Computed values

| Crystal | Symmetry | Case | Method | σ(E_ads) of CO from the BEEF-vdW ensemble [eV] |
|---|---|---|---|---|
| (10-11)-oriented hexagonal HoRh6GeSi3 surface | P-6m2 | - | the study of adsorption in BEEF-vdW (on RPBE's structures) | 0.13 |
| (10-1)-oriented monoclinic MgTi5N6 surface | C2/m | slab: large | the study of adsorption in BEEF-vdW (on RPBE's structures) | 0.16 |
| (010)-oriented orthorhombic HfTa2C3 surface | Immm | - | the study of adsorption in BEEF-vdW (on RPBE's structures) | 0.13 |
| (100)-oriented tetragonal Ta3Ru5B2 surface | P4/mbm | - | the study of adsorption in BEEF-vdW (on RPBE's structures) | 0.21 |